Computed values

| crystal | symmetry | case | theory | remark | result |
|---|---|---|---|---|---|
| monoclinic GaAl<sub>6</sub>As<sub>7</sub> | Cm, monoclinic | neutral As on the Al site (site 3 of 6), 42-atom host supercell | HSE06@PBE | doubtful | computed widest gap near the Fermi level 0.680 eV |
| trigonal Sc<sub>2</sub>Ge<sub>2</sub>Te<sub>5</sub> | P-3m1, trigonal | - | r2SCAN+rVV10 | - | computed widest gap near the Fermi level 0.712 eV; computed gap between filled and empty levels 0.712 eV |
| LiC | Immm | - | DFT (PBE) | - | computed widest gap near the Fermi level 3.223 eV; computed gap between filled and empty levels 3.223 eV |
| orthorhombic ZrTi<sub>3</sub>O<sub>8</sub> | Cmmm, orthorhombic | neutral Zr on the Ti site (site 1 of 2), 24-atom host supercell | DFT (PBE) | - | computed widest gap near the Fermi level 2.146 eV; computed gap between filled and empty levels 2.146 eV |
| orthorhombic In<sub>2</sub>Ga<sub>2</sub>P<sub>3</sub>As | Pmm2, orthorhombic | - | DFT (PBE) | - | computed widest gap near the Fermi level 0.637 eV; computed gap between filled and empty levels 0.637 eV |
| trigonal W<sub>2</sub>SSe<sub>3</sub> | P3m1, trigonal | neutral Se-site vacancy (site 1 of 3), 24-atom host supercell | r2SCAN0 | - | computed widest gap near the Fermi level 1.651 eV; computed gap between filled and empty levels 1.651 eV |
| Hf3Ge3N8 | Imm2 | - | RPBE | - | computed widest gap near the Fermi level 0.927 eV; computed gap between filled and empty levels 0.927 eV |
| trigonal W<sub>2</sub>Mo<sub>2</sub>SSe<sub>7</sub> | P3m1, trigonal | - | HSE06@PBE | - | computed widest gap near the Fermi level 1.123 eV; computed gap between filled and empty levels 1.123 eV |